Computed values

With rVV10, we obtain for rhombohedral Ti$_2$ZrSe$_6$ (space group R-3) (remark: without LO-TO splitting) a highest Γ-point phonon frequency of 262 cm⁻¹. With HSE06 hybrid DFT, we obtain for tetragonal PbNiCa (space group P4/nmm) a near-Fermi-level density of states (DOS, window half-width ≈ 0.2 eV) of 0.561 states/eV per atom. Calculations on SnTiGe2Te2 (space group P4mm) (uniaxial ε_[001] = +2.4%, ε⊥ = 0) with DFT (PBEsol) yield a near-Fermi-level density of states (DOS, window half-width ≈ 0.2 eV) of 0.457 states/eV per atom, a total energy per atom referenced to zero strain of 3.875 meV/atom and a uniaxial stress σ (positive in tension) of 2.212 GPa. With MACE-MPA-0 (machine-learned potential), we obtain for hexagonal ZnCaOS (space group P6$_3$mc) (-1.5% [11-20] uniaxial strain) a volume per atom of 17.6 Å3/atom. Calculations on rhombohedral AlGa$_2$InAs$_4$ (space group R3m) with r2SCAN meta-GGA yield a volume per atom of 24.2 Å3/atom. With DFT (PBEsol), we obtain for tetragonal Pd$_4$Li$_4$Ge (space group I4/mmm) a volume per atom of 13.4 Å3/atom. Calculations on V3GaO8 (space group Cm) (-1.2% uniaxial strain along [010]) with DFT (PBEsol) yield a magnetization M of 0.17 μ_B/atom. With PET-OMat-S (machine-learned potential), we obtain for BeZnTe2 (space group P3m1) (-2.25% biaxial strain in the (0001) plane) a volume per atom of 25.2 Å3/atom.